Computed values

1. bare TiN(100) versus amorphous SiO2 with 4.1 OH per nm², initial uptake of tricarbonyl(trimethylenemethane)ruthenium after the inhibitor acetic acid (100 Pa; a full layer wherever it stays), precursor at 10 Pa: transition-state theory on optB88-vdW//r²SCAN+rVV10 (no better than guessing on published processes) (remark: r2SCAN+rVV10 missed its lab check on sticking probabilities; first steps on ideal surfaces, not a film's selectivity; one patch of a glass that a learned potential made; the limits are for a further step that takes 1 s or no time; the reference surface relaxed to a lower form; the slab has a lower form; this approach missed its lab check on selectivity; uptake on SiO2 may be too high; uptake on TiN(100) may be too low) lower limit of lg(r_TiN(100)/r_SiO2) at 150 °C -23.3, log10 of the TiN(100)/SiO2 uptake rate ratio, upper limit, at 150 °C -21.7